Within HSE06 hybrid DFT, a neutral vacancy on the oxygen sublattice (V_O) in Cs₂TiW₂TeO₁₂ [C2/m] is found to have a ΔM_tot per vacancy of 0.00 Bohr magnetons. Sc₆Hf₄C₈Bi [P2/m] was studied in r2SCAN meta-GGA, where its shear modulus equals 96 GPa and its modulus of elasticity equals 235 GPa. Pd₃AuS₄ [Pmmm] was studied in r2SCAN meta-GGA, where its magnetic moment per atom equals 0.0 μ_B/atom. Within r²SCAN+rVV10, a neutral vacancy on the oxygen sublattice (V_O) in dolomite-type SrSn(BO₃)₂ [R3̄] is found to have a ΔM_tot per vacancy of 0.00 Bohr magnetons.